At the WC level, MoSi2-type Au<sub>2</sub>Al ((001) in-plane biaxial strain of +1%, no out-of-plane cell relaxation) shows an average DOS within approximately ±0.2 eV of the Fermi level of 0.245 states/eV per atom and a mean carrier speed at the Fermi energy of 11.48 10⁵ m/s.